DFT results

Within LAK on r²SCAN geometries, an O atom (bonded to 1 In and 2 Ga at 1.79 to 2.08 Å) in InGaZnO4 (amorphous, low density, 4.75 g/cm³) (defect-free quenched configuration #7) (remark: such values missed their lab check; a learned potential made the glass) is found to have a quadrupole coupling C_Q of ¹⁷O of 4.10 MHz.